{"formula": "Cs2BaSnTe4", "sg": "I-4, #82", "xc": "r2SCAN+rVV10", "volume [Å³/atom]": 50.0}
{"formula": "Tl2GeTe2", "sg": "R-3m, #166", "xc": "r2SCAN+rVV10", "volume [Å³/atom]": 31.1}